Simulation summary

Q: What does LAK on r2SCAN geometries give for a Zn atom (bonded to 5 O; 3.46 Å from the defect) at an O vacancy (charge 0; the missing O was bonded to 2 Ga and 1 Zn; nearest metals Zn at 1.6 Å, Ga at 1.8 Å, Ga at 1.8 Å, Zn at 3.2 Å and In at 3.4 Å) in amorphous InGaZnO4 generated with a cooling rate of 270 K/ps (remark: such values missed their lab check; a learned potential made the glass)?
A: The ⁶⁷Zn NQCC (C_Q) is -22.9 MHz.